DFT results

[r2SCAN+rVV10] orthorhombic InLaO3 (Pnma): ρ = 7.19 g/cm3, energy relative to competing phases = -39 meV atom⁻¹, E_coh = 5.95 eV/atom
[r²SCAN] CsCl-type GaCo: ρ = 9.17 g/cm3, energy relative to competing phases = -10 meV atom⁻¹, E_coh = 3.97 eV/atom, density of states at the Fermi level = 0.31 per eV per atom
[r²SCAN] Rh4GeSb3 (Pm): ρ = 9.93 g/cm3, energy relative to competing phases = 11 meV atom⁻¹, E_coh = 4.70 eV/atom, density of states at the Fermi level = 0.38 per eV per atom
[r²SCAN] Pd2RaSb (Pnma): ρ = 9.25 g/cm3, energy relative to competing phases = 19 meV atom⁻¹, E_coh = 3.78 eV/atom, density of states at the Fermi level = 0.28 per eV per atom